First-principles data

Task: estimate the r²SCAN+rVV10 result for pseudomorphic tantalum on iron (100) (remark: this method missed its lab check on wetting).
Answer: energy per atom to add ML 1, referenced to strain-free bulk metal (negative if wetting) 0.33 eV, layer 2 addition energy per atom, relative to the equilibrium bulk metal 0.11 eV, layer 3 addition energy per atom, relative to the equilibrium bulk metal 0.20 eV, formation energy of the first monolayer per unit area, from the bulk metal and the bare substrate 0.65 J/m2, binding energy per atom of the first monolayer relative to free atoms (positive = bound) 7.97 eV and ΔE_bury per atom (first ML beneath one substrate layer) -0.01 eV

Q: What does PBE0-D3(BJ)/SMD//B3LYP-D4 give for the aqueous cleavage of the Si-N bond of Si(OH)3-N(SiH3)2 (a cluster model of silicon nitride) by water (helped by ethylenediamine) (3 further explicit waters, etchant at 1 mol/L, associative path) (remark: this method missed its lab check)?
A: The Gibbs free energy of association of the separated reactants into the reactant complex at 25 °C is -4.5 kJ/mol, the Gibbs free energy difference ΔG at 25 °C of transition state 1 (Si-O formation accompanied by H transfer) with respect to the sum of the isolated reactants is 55.6 kJ/mol, the Gibbs energy change from the separated reactants to the first intermediate (adduct) at 25 °C is 35.1 kJ/mol, the G_rel of the 2nd TS (H transfer, 25 °C, reference: reactants at infinite separation) is 59.3 kJ/mol, the free energy of intermediate 2 (an adduct) with respect to the isolated reactants at 25 °C is 55.6 kJ/mol and the Gibbs free energy of the product complex relative to the separated reactants at 25 °C is -29.2 kJ/mol.

Q: What does HISS give for a single water molecule incorporated molecularly or as two hydroxyl groups in amorphous indium gallium zinc oxide (In:Ga:Zn = 5:1:6) (Fermi level at the conduction band minimum, against water vapour) (remark: a learned potential made the glass; not checked against measurements, and a related check on crystals missed; without dispersion)?
A: The standard deviation over sites beside voids of the formation energy (charge 0, as two hydroxyls) is 0.42 eV and the standard deviation over sites beside voids of the formation energy (charge 0, as a whole molecule) is 0.34 eV.

Task: estimate the transition-state theory on rev-vdW-DF2//r²SCAN+rVV10 result for RuO4 adsorbed on a full inhibitor layer of C6H6 (bound by C6H6 → C6H6*; 2.5 per nm²) on clean Ru(0001) (1.57 nm² periodic slab model) (remark: not checked against measurements; with estimated vibrations).
Answer: Arrhenius activation energy of molecular desorption at 250 °C 1.49 eV, log10 of the first-order rate constant for molecular desorption in s⁻¹ at 150 °C -0.6, log10 of the first-order rate constant for molecular desorption in s⁻¹ at 250 °C 2.9 and log10 of the first-order rate constant for molecular desorption in s⁻¹ at 350 °C 5.1

Task: estimate the ωB97M-V/SMD//B3LYP-D4 result for the aqueous oxidation of the Si-Si bond of SiH2(SiH3)-SiH3 (a cluster model of silicon) by H2O2 with H3O⁺ (3 further explicit waters, etchant at 1 mol/L, its parts already together, one-step oxidation) (remark: this method missed its lab check).
Answer: Gibbs free energy of association of the separated reactants into the reactant complex at 25 °C 23.0 kJ/mol and Gibbs free energy of the product complex relative to the separated reactants at 25 °C -472.6 kJ/mol

Task: estimate the PBEsol + transition-state theory with r²SCAN vibrations result for the Al adatom on Al-terminated D023 Al3Zr(112) (bulk-terminated, minimum-surface-energy termination) (remark: the same calculation in r2SCAN missed its lab check on pure metals' adatoms).
Answer: log10 of the in-plane defect diffusivity perpendicular to [1̄10] in cm²/s at 300 °C -10.6, lg(δD) for surface mass transport, δD in cm³/s, T = 100 °C, across [1̄10], stoichiometric crystal -31.8, lg(δD) for surface mass transport, δD in cm³/s, T = 300 °C, across [1̄10], stoichiometric crystal -23.7 and lg(δD) for surface mass transport, δD in cm³/s, T = 400 °C, across [1̄10], stoichiometric crystal -21.5

Q: What does ωB97X-D3(BJ) give for gaseous CoCl(CO)2⁺ (quartet, cation of: dicarbonylchlorocobalt)?
A: The Co-Cl internuclear distance is 2.071 Å, the Co(center)–C(ligand) distance is 2.084 Å, the bond angle ∠(C–Co–C) is 116 ° and the angle subtended at Co by C and Cl is 117 °.

Q: What does r²SCAN + T-matrix and Boltzmann transport give for Ga-site Al in α-Ga₂O₃ in R3̄c (isotropic average, with 1e20 neutral defects per cm³) (remark: this method missed its lab check)?
A: The lattice thermal conductivity (LTC) at T = 200 K is 27.0 W/m-K, the lattice thermal conductivity (LTC) at T = 400 K is 11.5 W/m-K and the lattice thermal conductivity (LTC) at T = 600 K is 7.43 W/m-K.

Q: What does r²SCAN + harmonic transition-state theory give for C diffusing interstitially in tetragonal Ti₂N in P4₂/mnm (at rest C takes a site of N and pushes that atom out, in the slowest direction, within the (001) plane) (remark: not checked against measurements; the lowest interstitial has a host atom off its site, which may take a high barrier to reach; in the undisturbed crystal it would dissolve less, bind to vacancies much more strongly and perhaps move faster; reaching this path from the most stable site may cost more)?
A: The log₁₀ D (D in m²/s) at 100 °C is -46.3, the log₁₀ D (D in m²/s) at 400 °C is -29.1, the log₁₀ D (D in m²/s) at 800 °C is -21.1, the diffusion E_a (local Arrhenius slope, 400 °C) is 2.85 eV and the log10 D_0 (D_0 in m²/s, T = 400 °C) is -7.7.

Task: estimate the rev-vdW-DF2 result for SiI₂(ads) → SiI(ads) + I(ads) on Si-terminated TaSi₂(101̄2) (remark: not checked against measurements; the surface itself rearranges).
Answer: ΔE of reaction with adsorbates at infinite separation -0.98 eV

Task: estimate the HISS result for a silicon dangling bond back-bonded to one oxygen and two germanium atoms near the interface of HfO₂/SiO₂ on Si₀.₇₅Ge₀.₂₅(001) biaxially strained to match silicon (0.4 Å into the Si0.75Ge0.25 from interface 4, the lower (001) face of Si0.75Ge0.25 against SiO2, total charge 0, reaction: Si-F + H2O → Si-OH + HF) (remark: one path at one site in one model; not checked against measurements).
Answer: activation energy of the reverse reaction 0.42 eV

Q: What does B2GP-PLYP-D3(BJ)//ωB97X-D3(BJ) give for the gas-phase ion-pair formation e⁻ + HfCl(NH2)3 → HfCl(NH2)2⁺ + NH2⁻ + e⁻ (remark: not checked against measurements)?
A: The minimum energy thermochemically required for the reaction at 0 K is 10.41 eV.

Task: estimate the CCSD(T)//ωB97X-D3(BJ) result for dissociative electron ionisation of an isolated P₂H₄ molecule giving neutral PH₂PH, H⁺ and 2 outgoing electrons (parent molecule: diphosphane) (remark: not checked against measurements).
Answer: minimum energy thermochemically required for the reaction at 0 K 16.92 eV

Task: estimate the PBEsol result for antipolar orthorhombic (Pbca) Hf0.5Zr0.5O2 with La on 3.12% of the cation sites, Ga on 3.12% of the cation sites and compensating vacancies on 1.56% of the O sites (stress-free, one quasi-random Hf15Zr15LaGaO63 cell) (remark: not checked against measurements).
Answer: E − E_Pca2_1 -15.6 meV per formula unit

Q: What does r²SCAN+rVV10//rev-vdW-DF2 give for CH2CHCH adsorbed on Cu(111) (remark: the same calculation in rev-vdW-DF2 missed its lab check)?
A: The E_f (vs. CH₄(g), H₂(g)) is 3.87 eV.

Q: What does LAK + a wind-force scattering model give for the migration of a lattice Sc atom into a neighboring V_Sc site in orthorhombic ScSi in Cmcm (migration path of 3.31 Å, initial-to-final site vector (0, 0.28, -0.5) in crystal coordinates) (remark: the same calculation in r2SCAN missed its lab check; its sign is often wrong in transition metals)?
A: The electromigration wind-force coefficient K, Z*_wind × ρ, with j parallel to the jump vector (negative = force in the direction of electron flow) is -119 uOhm cm.

Q: What does TASK give for PtPb in P63/mmc (remark: not checked against measurements)?
A: The ballistic conductance per unit area across the (0001) plane is 0.619 ×10¹⁵ S/m², the ballistic conductance per unit area across the (101̄0) plane is 0.801 ×10¹⁵ S/m², the ballistic conductance per unit area across the (112̄0) plane is 0.798 ×10¹⁵ S/m², the ballistic conductance per unit area across the (101̄1) plane is 0.740 ×10¹⁵ S/m² and the orientation-averaged ballistic conductance per unit area is 0.735 ×10¹⁵ S/m².

Q: What does r²SCAN+rVV10 give for wurtzite AlN alloyed with Cr at 33.3% of the cation sites (zero stress, one Al₃₂Cr₁₆N₄₈ SQS supercell, coherent switching path through the planar layered-hexagonal structure) (remark: not checked against measurements; a structure has almost no gap, so the k-mesh may be too coarse; an electronic state is unsure)?
A: The ΔE_sw (switching barrier) is 49.1 meV per formula unit and the energy of the switched state relative to the initial state, with the dopant sites unchanged is 2.5 meV per formula unit.

Task: estimate the transition-state theory on r²SCAN+rVV10 result for the reaction MoO2Cl2 → MoO2Cl* + Cl* at a full inhibitor layer of pyridine (bound by pyridine → C5H4N* + ½ H2; 4.7 per nm²) on bare W(110) (1.48 nm² cell, gas at 10 Pa) (remark: not checked against measurements; from a constrained structure, not a true saddle; the adsorbed precursor is ionized, so this holds only at about one per cell; the inhibitors move aside, over an unknown barrier; the top may be a constrained point on the way into the layer; with estimated vibrations).
Answer: log10 of the attempt frequency for reaction from the adsorbed state in s⁻¹ at 400 °C 12.0 and log10 k_fwd (k_fwd in s⁻¹, adsorbed reactant) at 400 °C 3.8

Task: estimate the rev-vdW-DF2 result for CH₂CNHCH₂ on the mixed cobalt/silicon-terminated CoSi (100) surface (remark: this method missed its lab check).
Answer: formation energy taking CH₄(g), NH₃(g) and H₂(g) as reference states 3.09 eV

Task: estimate the LAK ΔSCF on r²SCAN geometries result for a hydroxyl's O at an O vacancy holding two H (charge +2) in a-InGaZnO₄ cooled at a rate of 270 × 10¹² K/s (remark: a learned potential made the glass; some sites include a lasting rearrangement of the glass).
Answer: 1σ spread of the O 1s core-level binding-energy shift over 8 sites 0.40 eV

Task: estimate the r²SCAN+rVV10//rev-vdW-DF2 result for SiBr₂I(ads) → SiBr₂(ads) + I(ads) on Si-terminated Mo₃Si(110) (remark: not checked against measurements).
Answer: ΔE of reaction with adsorbates at infinite separation -0.03 eV

Task: estimate the ωB97M-V//ωB97X-D3(BJ) result for gaseous CH2OH (name: hydroxymethyl radical) (remark: the ion is at best metastable).
Answer: C-centred 2p character of the orbital holding the additional electron in the structurally relaxed anion 76 %, C-centred 2s character of the orbital holding the additional electron in the structurally relaxed anion 11 %, O-centred 2p character of the orbital holding the additional electron in the structurally relaxed anion 7 %, excess-electron orbital weight outside the occupied free-atom shells (relaxed anion) 5 % and root-mean-square (RMS) radius of the orbital occupied by the extra electron in the geometry-optimized anion 1.5 Å

Q: What does rev-vdW-DF2 give for splitting of chemisorbed MoCl₅ into adsorbed MoCl₄ and a chlorine adatom on Si-terminated MoSi₂(112) with the tetragonal structure (remark: this method puts whole depositions too far uphill)?
A: The ΔE of reaction with adsorbates at infinite separation is -0.51 eV.

Q: What does transition-state theory on r²SCAN+rVV10 (no better than guessing on published processes) give for the initial uptake of bis(ethylcyclopentadienyl)ruthenium after the inhibitor butanal (100 Pa; a full layer wherever it stays) on bare Ru(0001) versus amorphous TiO2 with 4.1 OH per nm² (precursor at 10 Pa) (remark: this method missed its lab check on sticking probabilities; first steps on ideal surfaces, not a film's selectivity; one patch of a glass that a learned potential made; this approach missed its lab check on selectivity; uptake on Ru(0001) is rough; uptake on TiO2 is rough)?
A: The log10[uptake rate on Ru(0001) / uptake rate on TiO₂] at 250 °C is 0.2 and the log10[uptake rate on Ru(0001) / uptake rate on TiO₂] at 350 °C is -0.3.

Q: What does harmonic transition-state theory on r²SCAN+rVV10//rev-vdW-DF2 give for the loss of one F atom from adsorbed TiNF₂ to the N/Ti-terminated TiN(100) surface, leaving TiNF* and F* (remark: the same calculation in rev-vdW-DF2 missed its lab check on barriers)?
A: The log10 of the forward rate constant in s⁻¹ at 200 °C is -9.9, the log10 of the forward rate constant in s⁻¹ at 300 °C is -5.9, the log10 of the forward rate constant in s⁻¹ at 400 °C is -3.1 and the log₁₀(k_−1/s⁻¹), reverse step, per site with θ = 1 for each reacting adsorbate, T = 300 °C is 3.6.

Q: What does B2GP-PLYP-D3(BJ)//ωB97X-D3(BJ) give for the SbO₂⁻ + Cl dissociation channel of electron attachment to an isolated SbO₂Cl molecule (remark: not checked against measurements)?
A: The minimum energy thermochemically required for the reaction at 0 K is -1.04 eV.

Q: What does r²SCAN+rVV10 give for an unsupported (001) nanosheet comprising 4 cationic layers of orthorhombic Pca21-Hf₀.₅Zr₀.₅O₂ (polar axis ∥ c, alternating Hf/Zr planes, relaxed in-plane cell, as-cut areas, clean, +/− faces from as-cut P) (remark: not checked against measurements; the film left that phase as it relaxed, and what it became depends on the search)?
A: The slab energy in excess of the bulk crystal divided by the total area of both surfaces is 1.221 J/m2, the relative energy ΔE referenced to monoclinic P21/c bulk is 543.1 meV per cation and the vacuum level on the side the polarization points toward minus that on the opposite side is 0.00 eV.

Q: What does PBEsol give for O at the coincidence interface of Cu(111) with Ti(0001) (one solute atom per 0.66 nm², matched at 4:3 surface cells, rotated by 30°, Ti strained by -0.6% and -0.6%) (remark: not checked against measurements; an idealized interface, with no sites tried inside the Ti)?
A: The E_seg at the most stable segregation site, relative to an interstitial site in bulk Cu (negative if bound) is -4.73 eV.

Task: estimate the r²SCAN+rVV10 result for layered hexagonal (held flat) GaN with Y on 33.3% of the cation sites (clamped to the wurtzite phase's (0001) plane at -1% biaxial strain, one quasi-random Ga32Y16N48 cell) (remark: not checked against measurements).
Answer: relative energy with respect to the wurtzite film 368.4 meV per formula unit

Task: estimate the r2SCAN result for an Fe atom dissolved interstitially in amorphous SiO₂ (charge +2 e, most stable site in each amorphous cell, cell-averaged) (remark: a learned potential made the glass).
Answer: Fe Bader charge 1.46 e and total spin magnetic moment 4 μ_B

Q: What does r²SCAN+rVV10 give for sphalerite-type Al₀.₇₅Sc₀.₂₅N with Ga occupying 16.7% of the cation sublattice (unstressed, disorder represented by a single Al₂₈Sc₁₂Ga₈N₄₈ quasirandom cell)?
A: The volume per cation site is 22.94 Å^3.